crystal, space group, system, method, remark, ionization potential [eV], experiment
Sn2SeS3, P-3m1, "sheet, 3 layers", PBE+D3(BJ), -, 6.4, -
ordered MgS0.5Se0.5, R3m, "(11-20) facet, 4.1 Å film", PBEsol+D3(BJ), -, 6.1, -
rock-salt CsCl, Fm-3m, "(110) surface, 12.2 Å film", MS2, -, 5.7, CsCl (Pm-3m): ionisation energy = 7.71 eV (photoelectric threshold)
ordered BiBr1.5I1.5, -, 2D form, LAK, doubtful, 7.0, -
Br6 Sn1 Zn1, -, 2D form, PBE+D3(BJ), -, 7.1, -
Pb5S4Se, C2/m, "(010) surface, 4.3 Å film", PBE, -, 4.8, -
HgMg3S2Se2, P3m1, "(11-20) surface, 6.2 Å film", r²SCAN+D3(BJ), -, 6.1, -
AlBN2, P3m1, "(11-20) surface, 7.1 Å film", PW91, -, 5.0, -
cubic cadmium sulfide, F-43m, "(110) facet, 10.4 Å film", PBE+D3, -, 6.0, "CdS (phase not stated): ionisation energy = 6.7 eV (single crystal, (110) face, 1x1 surface)"
ordered Mg0.6Zn0.4O, Immm, "(001) facet, 15.1 Å film", HSE06, -, 6.5, -
NaCl-type silver chloride, -, "(110) facet, 9.6 Å film", HSE06@PBE, -, 6.6, AgCl (Fm-3m): ionisation energy = 6 eV (photoemission threshold)
Bi2O2Se, I4/mmm, "(101) surface, 11.1 Å film", HSE06@PBE, -, 5.1, "Bi2O2Se (I4/mmm): ionisation energy = 5.1 eV (n-type, valence band level)"